Simulation summary

With HSE06 ΔSCF on r²SCAN+rVV10 geometries, we obtain for a C atom (in C3H10NSi; bonded to 3 H and Si; one of 3 alike) of reacted SiMe3(NHSiMe3) (split into C3H9Si (on O) and C3H10NSi (on Zr)) on bare monoclinic ZrO2(-111) (coverage 0.75 per nm²) (remark: not checked against measurements; other products may be lower) a core-level C 1s binding-energy shift (relative to C bonded to 3 H and Si in gaseous SiMe3(NHSiMe3)) of -0.45 eV.

Calculations on a C atom (bonded to 3 H and Al, and to Hf of the surface) of intact adsorbed AlMe3 on clean (001) face of HfO2 in the monoclinic phase (coverage 0.95 per nm²) with r²SCAN ΔSCF on r²SCAN+rVV10 geometries (remark: not checked against measurements; the surface is metastable, as it has a lower form; at best metastable, as a reacted form is lower) yield a C 1s XPS chemical shift vs. gas-phase Al(CH3)3 (its C bonded to 3 H and Al) of -0.27 eV, an initial-state term of the carbon 1s core-level shift (CLS), taking carbon bonded to 3 H and Al in an isolated Al(CH₃)₃ molecule as zero of 1.26 eV and a final-state (screening) contribution to the C 1s core-level shift relative to C bonded to 3 H and Al in gaseous AlMe3 of -1.53 eV.

With CCSD(T) with a fixed core hole on r²SCAN+rVV10 geometries, we obtain for a C atom (bonded to 2 H and 2 C; one of 2 alike) of gaseous butane (isolated molecule) a C 1s binding energy shift relative to C bonded to 4 H in gas-phase CH4 of -0.38 eV.

Calculations on a C atom (in C2H6Al; bonded to 3 H and Al) of the adsorbed product of the step AlHMe2 → AlMe2* + H* on adsorbate-free Ir(111) (coverage 0.98 per nm²) with PBEsol ΔSCF on r²SCAN+rVV10 geometries (remark: not checked against measurements; the product may have lower forms) yield a core-level C 1s binding-energy shift (relative to C bonded to 3 H and Al in gaseous AlHMe2, after adding the adsorbate-free surface's work function) of -0.76 eV.

Calculations on a C atom (in C2H6N; bonded to 3 H and N; one of 2 alike) of reacted HfCp(NMe2)3 (split into C9H17HfN2 (on Mo and O) and C2H6N (on Mo)) on Mo(110)-(2×1) with 0.5 ML of O in threefold hollow sites (coverage 0.89 per nm²) with r²SCAN ΔSCF on r²SCAN+rVV10 geometries (remark: not checked against measurements; other products may be lower) yield a chemical shift ΔE_b of the C 1s core level, vacuum-referenced by adding the adsorbate-free surface's work function, relative to C bound to 3 H and N in an isolated HfCp(NMe2)3 molecule of -0.42 eV.

Calculations on a C atom (bonded to 2 H, N and C; one of 2 alike) of intact adsorbed trimethyl(pyrrolidino)silane on hydroxylated anatase TiO2 (001) facet with 4.7 singly coordinated OH groups per nm² (coverage 0.78 per nm²) with r²SCAN ΔSCF on r²SCAN+rVV10 geometries (remark: not checked against measurements; the real surface's full reconstruction is left out; at best metastable, as a reacted form is lower) yield a core-level C 1s binding-energy shift (relative to C bonded to 2 H, N and C in gaseous SiMe3(NC4H8)) of -0.54 eV, an initial-state part of the C 1s shift (relative to C bonded to 2 H, N and C in gaseous SiMe3(NC4H8)) of 0.81 eV and a final-state (screening) part of the C 1s shift (relative to C bonded to 2 H, N and C in gaseous SiMe3(NC4H8)) of -1.35 eV.

With HSE06 ΔSCF on r²SCAN+rVV10 geometries, we obtain for a C atom (in C2H6N; bonded to 3 H and N; one of 2 alike) of reacted Ta(NMe2)5 (split into C6H18N3Ta (on Si) and 2 × C2H6N (on Si)) on clean Si(100)-p(2×2) with buckled dimers (coverage 0.85 per nm²) (remark: not checked against measurements; other products may be lower) a C 1s binding energy shift with respect to C bonded to 3 H and N in gaseous pentakis(dimethylamido)tantalum of -0.28 eV.

Calculations on a C atom (in C6H18HfN3; bonded to 3 H and N; one of 6 alike) of the adsorbed product of the step N-H* + Hf(NMe2)4 → N-Hf(NMe2)3* + HNMe2 on GaN(10-10) with 1 ML of NH2 on Ga and 1 ML of H on N (1 ML = one per top-layer atom of that element) (coverage 1.01 per nm²) with HSE06 ΔSCF on r²SCAN+rVV10 geometries (remark: not checked against measurements; the product may have lower forms) yield a C 1s core-level shift (CLS) vs. C bonded to 3 H and N in gas-phase TDMAH, averaged over 8 such atoms of -1.51 eV.

Calculations on a C atom (in CH3; bonded to 3 H, and to Zn of the surface) of the adsorbed product of the step InMe3 → InMe2* + Me* on bare wurtzite ZnO(10-10) (coverage 0.75 per nm²) with PBEsol ΔSCF on r²SCAN+rVV10 geometries (remark: not checked against measurements; the product may have lower forms) yield a C 1s CLS (ref.: C bonded to 3 H and In in InMe3 gas) of -1.47 eV.

With PBEsol ΔSCF on r²SCAN+rVV10 geometries, we obtain for a C atom (in a molecule with no bond to the surface; bonded to H and 2 C; one of 4 alike) of intact adsorbed benzotriazole on amorphous SiO2 with 4.1 Si-CH3 per nm² (coverage 0.69 per nm²) (remark: not checked against measurements; one small patch, and a learned potential made the glass) a core-level C 1s binding-energy shift (relative to C bonded to H and 2 C in gaseous benzotriazole, a mean over 4 such atoms) of -1.37 eV.

With PBEsol ΔSCF on r²SCAN+rVV10 geometries, we obtain for a C atom (in C9H24HfN3; bonded to 3 H and N; C-N 1.45 Å; one of 2 alike) of reacted Hf(NEtMe)4 (split into C9H24HfN3 (on Al and N) and C3H8N (on Al)) on bare AlN (10-10) substrate (coverage 0.59 per nm²) (remark: not checked against measurements; other products may be lower) a core-level shift of C 1s, referenced to C bonded to 3 H and N in isolated Hf(NEtMe)4, mean of 4 such atoms of 0.18 eV.

Calculations on a C atom (in C2H5O; bonded to 3 H and C) of reacted EtOH (split into C2H5O (on Ta) and H (on Ta)) on bare θ-TaN(0001), ending in Ta (coverage 1.12 per nm²) with r²SCAN ΔSCF on r²SCAN+rVV10 geometries (remark: not checked against measurements; the surface is metastable, as it has a lower form; other products may be lower) yield a core-level C 1s binding-energy shift (relative to C bonded to 3 H and C in gaseous EtOH, after adding the adsorbate-free surface's work function) of -0.67 eV, an initial-state part of the C 1s shift (relative to C bonded to 3 H and C in gaseous EtOH, after adding the adsorbate-free surface's work function) of 1.50 eV and a final-state (screening) part of the C 1s shift (relative to C bonded to 3 H and C in gaseous EtOH, after adding the adsorbate-free surface's work function) of -2.17 eV.

With r²SCAN ΔSCF on r²SCAN+rVV10 geometries, we obtain for a C atom (in C4H10AlO3; bonded to 2 H, C and Al; one of 2 alike) of the adsorbed product of the step O-AlEt2* + O3 → O-AlEt(CH2CH2-OOOH)* (earlier: AlEt3 monomer binds at O-H and loses Et as C2H6) on hydroxylated α-Al2O3(0001), with 15.3 bridging OH per nm² (coverage 0.73 per nm²) (remark: not checked against measurements; the product may have lower forms) a carbon 1s core-electron binding energy shift (ΔCEBE) from C bonded to 2 H, C and Al in an isolated Al(C₂H₅)₃ molecule of -2.03 eV, a C 1s initial-state shift vs. C bonded to 2 H, C and Al in gas-phase AlEt3 of -1.22 eV and a final-state term of the C 1s CLS (total minus initial-state part) relative to C bonded to 2 H, C and Al in gaseous AlEt3 of -0.81 eV.

With RPBE ΔSCF on r²SCAN+rVV10 geometries, we obtain for a C atom (bonded to 3 H and N; one of 8 alike) of intact adsorbed Zr(NMe2)4 on (2×2)-O/Ru(0001) (0.25 ML, hcp hollow) (coverage 0.99 per nm²) (remark: not checked against measurements) a core-level C 1s binding-energy shift (relative to C bonded to 3 H and N in gaseous Zr(NMe2)4, a mean over 8 such atoms, after adding the adsorbate-free surface's work function) of -1.15 eV.

Calculations on a C atom (bonded to 2 C and O) of intact adsorbed phenol on bare NiAl(110) (coverage 1.08 per nm²) with PBEsol ΔSCF on r²SCAN+rVV10 geometries (remark: not checked against measurements) yield a core-level C 1s binding-energy shift (relative to C bonded to O and 2 C in gaseous phenol, after adding the adsorbate-free surface's work function) of -0.96 eV.

Calculations on a C atom (bonded to 2 C and Co, and to Cu of the surface) of intact adsorbed dicobalt hexacarbonyl tert-butylacetylene on adsorbate-free Cu(111) (coverage 0.67 per nm²) with RPBE ΔSCF on r²SCAN+rVV10 geometries (remark: not checked against measurements; partly dissociated, with a bond stretched by over 18%) yield a core-level C 1s binding-energy shift (relative to C bonded to 2 C and 2 Co in gaseous CCTBA, after adding the adsorbate-free surface's work function) of -2.29 eV.